{"formula": "Pb₆B₁₀O₂₁", "sg": "P1̄", "case": "point defect Cl(O), 2i site at (0.45, 0.78, 0.47), under the growth conditions most favorable for the defect", "xc": "r2SCAN with HSE06 band edges", "remark": "further charges may be stable", "formation energy in the +1 charge state with the Fermi level at the valence band maximum [eV]": -0.39, "formation energy in the 0 charge state with the Fermi level at the valence band maximum [eV]": 2.77, "formation energy in the -1 charge state with the Fermi level at the valence band maximum [eV]": 6.75}